First-principles data

Task: estimate the DFT (PBEsol) result for the (100) surface of Cu2YSi2 (I4/mmm) (slab thickness = 3.9 Å).
Answer: specific surface energy 1.78 J m-2

Q: What does hybrid DFT (HSE06) give for the (001) surface of CdCa2Sb2 (Pnma) (slab thickness = 8.7 Å)?
A: The specific surface energy is 0.58 J m-2.